| Crystal | Space group | Method | Calculated band gap [eV] |
|---|---|---|---|
| Zr5O2N5 | C2/m, #12 | r²SCAN | 0.00 |